Formula  System  Theory  Remark  ²H C_Q [MHz]  Quadrupolar asymmetry parameter η$_{Q}$
amorphous InGaZnO_x (In/Ga/Zn molar ratio 1/4/1)  H atom (of a hydroxyl; nearest O at 0.984 and 1.55 Å; its O has Ga at 1.92 Å (which has 5 O), Zn at 2.17 Å (5 O), Zn at 2.31 Å (5 O)) at interstitial H (charge -1; as a hydroxyl; nearest metals Ga at 2.5 Å, Zn at 2.5 Å, Ga at 2.5 Å, Ga at 2.5 Å and Ga at 2.7 Å)  HSE06 on r2SCAN geometries  such values missed their lab check, which had only other elements; a learned potential made the glass; metals trap two of the electrons, and in HSE06 such forms are almost never as stable as charge +1; includes a lasting rearrangement of the glass  0.218  0.04
amorphous GaZnO_x (Ga/Zn = 2/1)  H atom (neighbours Ga at 1.55 Å (which has 3 O); nearest O at 2.48 and 2.62 Å) at an O vacancy holding two H (charge 0; as two H on metals; the missing O was bonded to 2 Ga and 1 Zn; nearest metals Ga at 1.7 Å, Ga at 1.9 Å, Zn at 2.0 Å, Zn at 3.0 Å and Ga at 3.1 Å)  HSE06 on r2SCAN geometries  such values missed their lab check, which had only other elements; a learned potential made the glass  0.076  0.19
amorphous InGaO_x (In/Ga = 2/1)  H atom (neighbours Ga at 1.77 Å (which has 4 O), Ga at 1.79 Å (4 O); nearest O at 2.60 and 2.70 Å) at an O vacancy holding one H (charge +1; as H on metal; the missing O was bonded to 1 In and 2 Ga; nearest metals Ga at 1.8 Å, Ga at 2.0 Å, In at 2.6 Å, In at 3.3 Å and In at 3.3 Å)  DFT-r2SCAN  such values missed their lab check, which had only other elements; a learned potential made the glass  0.068  0.09
amorphous GaZnO_x (Ga/Zn = 1/1)  H atom (neighbours Ga at 1.66 Å (which has 4 O), Zn at 1.84 Å (4 O); nearest O at 2.47 and 2.49 Å) at an O vacancy holding one H (charge -1; as H on metal; the missing O was bonded to 2 Ga and 1 Zn; nearest metals Zn at 1.7 Å, Ga at 1.9 Å, Zn at 2.5 Å, Zn at 3.0 Å and Ga at 3.1 Å)  DFT-r2SCAN  such values missed their lab check, which had only other elements; a learned potential made the glass; metals trap two of the electrons; includes a lasting rearrangement of the glass  0.044  0.82
amorphous InGaZnO4 of low density (5.53 g/cm³)  H atom (neighbours Zn at 1.59 Å (which has 3 O); nearest O at 2.62 and 2.79 Å; H at 1.83 Å) at two interstitial H from a split H2 (charge 0; as one H on metal and a hydroxyl; the metals nearest to either H are Zn at 1.6 Å, Ga at 2.4 Å, Zn at 2.5 Å, Ga at 2.6 Å and Zn at 2.7 Å)  LAK on r2SCAN geometries  such values missed their lab check, which had only other elements; a learned potential made the glass  0.062  0.13
amorphous In-Ga-Zn oxide (In:Ga:Zn = 2:3:1)  H atom (of a hydroxyl; nearest O at 0.984 and 1.78 Å; its O has Zn at 1.99 Å (which has 5 O), In at 2.12 Å (5 O)) at interstitial H (charge -1; as a hydroxyl; nearest metals Zn at 2.4 Å, Ga at 2.6 Å, In at 2.7 Å, In at 2.8 Å and Ga at 3.0 Å)  LAK on r2SCAN geometries  such values missed their lab check, which had only other elements; a learned potential made the glass; it may ionize in a larger cell; metals trap two of the electrons, and in HSE06 such forms are almost never as stable as charge +1  0.232  0.07
amorphous In-Ga-Zn oxide (In:Ga:Zn = 1:1:4)  H atom (neighbours Zn at 1.63 Å (which has 3 O), Zn at 1.67 Å (3 O); nearest O at 2.41 and 2.85 Å) at an O vacancy with one H 3.4 Å away (charge -1; as H on metal; the missing O was bonded to 1 Ga and 2 Zn; the metals nearest to the vacant site are Zn at 1.6 Å, Zn at 1.7 Å, Zn at 2.1 Å, Zn at 2.2 Å and Zn at 3.3 Å)  DFT-r2SCAN  such values missed their lab check, which had only other elements; a learned potential made the glass; it may ionize in a larger cell; metals trap two of the electrons, and in HSE06 such forms are almost never as stable as charge +1; includes a lasting rearrangement of the glass  0.079  0.20
amorphous InZnO_x (In/Zn = 1/2)  H atom (of a hydroxyl; nearest O at 0.968 and 2.46 Å; its O has In at 2.10 Å (which has 6 O), Zn at 2.11 Å (4 O), Zn at 2.43 Å (5 O)) at interstitial H (charge +1; as a hydroxyl; nearest metals Zn at 2.5 Å, In at 2.6 Å, Zn at 2.6 Å, Zn at 2.6 Å and In at 3.0 Å)  LAK on r2SCAN geometries  such values missed their lab check, which had only other elements; a learned potential made the glass; includes a lasting rearrangement of the glass  0.299  0.04
amorphous GaZnO_x (Ga/Zn = 5/1)  H atom (neighbours Zn at 1.68 Å (which has 4 O), Ga at 1.73 Å (5 O); nearest O at 2.53 and 2.54 Å) at interstitial H (charge -1; as H on metal; nearest metals Zn at 1.7 Å, Ga at 1.7 Å, Zn at 2.8 Å, Ga at 3.1 Å and Ga at 3.1 Å)  DFT-r2SCAN  such values missed their lab check, which had only other elements; a learned potential made the glass; usually not the lowest form at this charge; the sign means little, as η is near 1  0.046  0.91
amorphous InGaO_x (In/Ga = 1/5)  H atom (neighbours Ga at 1.65 Å (which has 4 O), Ga at 1.80 Å (4 O); nearest O at 2.33 and 2.37 Å; H at 2.00 Å) at an O vacancy with two H 4.0 and 5.8 Å away (charge +2; as one H on metal and a hydroxyl; the missing O was bonded to 3 Ga; the metals nearest to the vacant site are Ga at 2.1 Å, Ga at 2.2 Å, Ga at 2.6 Å, Ga at 2.8 Å and Ga at 3.0 Å)  DFT-r2SCAN  such values missed their lab check, which had only other elements; a learned potential made the glass; includes a lasting rearrangement of the glass  0.055  0.74
amorphous In-Zn oxide (In:Zn = 1:5)  H atom (of a hydroxyl; nearest O at 0.996 and 1.71 Å; its O has Zn at 1.98 Å (which has 3 O), Zn at 2.01 Å (5 O), Zn at 2.08 Å (4 O)) at interstitial H (charge -1; as a hydroxyl; nearest metals Zn at 2.4 Å, Zn at 2.4 Å, Zn at 2.4 Å, Zn at 2.6 Å and Zn at 2.7 Å)  DFT-r2SCAN  such values missed their lab check, which had only other elements; a learned potential made the glass; metals trap two of the electrons, and in HSE06 such forms are almost never as stable as charge +1; includes a lasting rearrangement of the glass  0.197  0.02
amorphous-phase Ga$_{2}$O$_{3}$  H atom (neighbours Ga at 1.66 Å (which has 4 O), Ga at 1.89 Å (4 O); nearest O at 2.37 and 2.38 Å) at interstitial H (charge -1; as H on metal; nearest metals Ga at 1.7 Å, Ga at 1.9 Å, Ga at 2.8 Å, Ga at 3.2 Å and Ga at 3.3 Å)  LAK on r2SCAN geometries  such values missed their lab check, which had only other elements; a learned potential made the glass; usually not the lowest form at this charge  0.044  0.65
amorphous GaZnO_x (Ga/Zn = 1/2)  H atom (of a hydroxyl; nearest O at 0.982 and 1.80 Å; its O has Ga at 1.92 Å (which has 4 O), Zn at 2.03 Å (4 O), Zn at 2.25 Å (5 O)) at an O vacancy holding two H (charge +2; as one H on metal and a hydroxyl; the missing O was bonded to 4 Zn; nearest metals Zn at 1.8 Å, Zn at 1.9 Å, Zn at 2.1 Å, Zn at 2.4 Å and Zn at 3.4 Å)  DFT-r2SCAN  such values missed their lab check, which had only other elements; a learned potential made the glass  0.236  0.08
amorphous InGaZnO_x (In/Ga/Zn molar ratio 3/1/1)  H atom (neighbours Zn at 1.61 Å (which has 3 O), In at 1.86 Å (4 O); nearest O at 2.13 and 2.73 Å) at interstitial H (charge -1; as H on metal; nearest metals Zn at 1.6 Å, In at 1.9 Å, In at 3.0 Å, In at 3.4 Å and In at 3.5 Å)  HSE06 on r2SCAN geometries  such values missed their lab check, which had only other elements; a learned potential made the glass; usually not the lowest form at this charge  0.074  0.37
amorphous InGaO_x (In/Ga = 1/2)  H atom (of a hydroxyl; nearest O at 0.970 and 2.18 Å; its O has Ga at 1.96 Å (which has 4 O), Ga at 2.23 Å (5 O), In at 2.38 Å (6 O)) at an O vacancy holding two H (charge +2; as one H on metal and a hydroxyl; the missing O was bonded to 3 Ga; nearest metals Ga at 1.8 Å, Ga at 2.3 Å, Ga at 2.7 Å, Ga at 3.0 Å and Ga at 3.0 Å)  HSE06 on r2SCAN geometries  such values missed their lab check, which had only other elements; a learned potential made the glass  0.285  0.05
amorphous InZnO_x (In/Zn = 5/1)  H atom (neighbours Zn at 1.75 Å (which has 4 O), In at 2.06 Å (5 O), In at 2.13 Å (5 O), In at 2.30 Å (4 O); nearest O at 2.41 and 2.47 Å) at an O vacancy with one H 3.4 Å away (charge -1; as H on metal; the missing O was bonded to 3 In and 1 Zn; the metals nearest to the vacant site are In at 1.7 Å, In at 2.0 Å, In at 2.4 Å, In at 2.5 Å and Zn at 3.7 Å)  DFT-r2SCAN  such values missed their lab check, which had only other elements; a learned potential made the glass; the structure isn't a minimum in HSE06; it may ionize in a larger cell; metals trap two of the electrons, and in HSE06 such forms are almost never as stable as charge +1  0.020  0.82